Computed values

vacuum-separated Hf0.5Zr0.5O2 (110) slab containing 6 cation planes and constructed from the tetragonal structure (space group P42/nmc), 3.6 × 3.6 × 5.2 Å cell setting, Hf/Zr ordered in alternate layers, 1 O removed per 26 Å² of each surface and 2 F added per atom removed / r2SCAN on r2SCAN+rVV10 geometries (remark: not checked against measurements) / bulk energy of the parent phase with respect to monoclinic P21/c bulk 114.1 meV per cation
a free-standing (112) film of 7 cation layers cut from tetragonal (P42/nmc) HfO2, indexed on a 3.6 × 3.6 × 5.2 Å cell, bare / r2SCAN+rVV10 (remark: not checked against measurements) / bulk energy of the parent phase with respect to monoclinic P21/c bulk 127.8 meV per cation
unsupported (111) nanosheet comprising 5 cationic layers of orthorhombic Pca21-ZrO2, polar axis [001], H2O-covered surfaces (5 H2O/46 Å² each) / LDA on r2SCAN+rVV10 geometries (remark: not checked against measurements) / bulk energy of the parent phase with respect to monoclinic P21/c bulk 40.1 meV per cation